{"compound": "ZrSiTe4", "space_group": "Cmc21", "method": "r2SCAN and r2SCAN+rVV10", "electronic permittivity": 12.9, "ionic permittivity": 2.72, "refractive index": 3.59, "birefringence": 0.672, "reflectance below the gap": 0.319, "electronic polarisability [Å³ per formula unit]": 33.5}
{"compound": "arsenopyrite-type RuSbTe", "method": "DFT (r2SCAN)", "highest polar longitudinal frequency [cm-1]": 274}
{"compound": "Li4(BH4)(NH2)3", "space_group": "I213", "method": "DFT (r2SCAN)", "remark": "signs depend on the cell's orientation", "electrons' part of the Pockels coefficient (r41) [pm/V]": -0.02}
{"compound": "BaGa4O7", "space_group": "C2/c", "method": "DFT (r2SCAN)", "volume [Å³ per atom]": 15}
{"compound": "calcium zirconate", "space_group": "No. 161", "method": "DFT (r2SCAN)", "refractive indices for light polarised (across c)": 2.047, "refractive indices for light polarised (along c)": 2.007, "measured": "CaZrO3 (orthorhombic perovskite, Pnma): refractive index = 2.06 (at 589 nm, greatest principal value), refractive index = 2.05 (at 589 nm, least principal value)"}
{"compound": "MnGe2F6", "space_group": "No. 14", "method": "r2SCAN+U", "nearest neighbours (Ge–F) [Å]": 1.87, "nearest neighbours (Mn–F) [Å]": 2.12}
{"compound": "DyRh3C", "space_group": "Pm-3m", "system": "electrons", "method": "r2SCAN + spin-orbit coupling", "remark": "The undoped crystal's own electrons and holes change the coefficient by 10 μV/K or more up to 10²¹ per cm³ at 300 K, up to 10²¹ at 600 K and up to 10²¹ at 900 K, and the second set's often at heavier doping and lower temperature too. Those values hang on the overlap, and on giving electrons and holes the same relaxation time. r2SCAN can close a real gap. In the DFT code and without spin-orbit coupling, HSE06 gives these bands no gap", "Seebeck coefficient at 600 K (doping 1e+18 per cm³) [μV/K]": -12, "Seebeck coefficient at 600 K (doping 1e+19 per cm³) [μV/K]": -13, "Seebeck coefficient at 600 K (doping 1e+20 per cm³) [μV/K]": -14, "Seebeck coefficient at 600 K (doping 1e+21 per cm³) [μV/K]": -21}
{"compound": "LiBaAs", "space_group": "No. 187", "method": "DFT (r2SCAN)", "refractive indices for light polarised (across c)": 2.706, "refractive indices for light polarised (along c)": 3.104}